PET-OMAD-S (machine-learned potential) predicts that Cd4Zn2Se3Te3 (P3m1) has a formation energy of -0.46 eV per atom.
revTPSS predicts that VTi2TaSi4 (Pmm2) (remark: doubtful: it includes the strain energy of another functional's geometry) has a formation energy of -0.50 eV per atom.
LDA predicts that YSc2In2N5 (Imm2) (remark: doubtful: it includes the strain energy of another functional's geometry) has a formation energy of -1.32 eV per atom.
PET-OMat-S (machine-learned potential) predicts that AgAlB4C4 (P2/m) has a formation energy of 0.04 eV per atom.
SevenNet-l3i5 (machine-learned potential) gives ordered Cd0.25Zn0.75O (C2/m) a formation energy of -1.19 eV per atom.
PBE gives ordered Na3.5Li0.5B2O5 (P1) a formation energy of -2.11 eV per atom.
Experimentally, Ga2CdO4 (Fd-3m) has a formation enthalpy of -1355 kJ/mol (298 K). MACE-MPA-0 (machine-learned potential) gives Ga2CdO4 (R3m) a formation energy of -1.72 eV per atom.
BLYP predicts that AlNi2VO6 (R3) (remark: doubtful: it includes the strain energy of another functional's geometry) has a formation energy of -2.05 eV per atom.
PET-OMat-S (machine-learned potential) gives NiPtTi2Si4 (Pm) a formation energy of -0.51 eV per atom.
As measured, HfSiO4 (hafnon (zircon structure), I41/amd) has a formation enthalpy of -2050.6 kJ/mol (298 K, drop solution calorimetry). PBE predicts that HfSiO4 (C2) has a formation energy of -3.06 eV per atom.
PW91 predicts that ordered Cd0.5Zn0.5MnTe2 (R3m) (remark: doubtful: it includes the strain energy of another functional's geometry) has a formation energy of -0.25 eV per atom.
LDA gives ordered LiTa0.5Nb0.5O3 (R-3) (remark: doubtful: it includes the strain energy of another functional's geometry) a formation energy of -3.02 eV per atom.
LDA gives ZrTiV2Si4 (Pmm2) (remark: doubtful: it includes the strain energy of another functional's geometry) a formation energy of -0.47 eV per atom.
PBEsol gives SnCu2Ag (F-43m) a formation energy of 0.10 eV per atom.
LDA gives PbGeAs2 (R3m) a formation energy of 0.17 eV per atom.
SevenNet-0 (machine-learned potential) gives Y4Bi2NbSbS14 (C2/m) a formation energy of -1.06 eV per atom.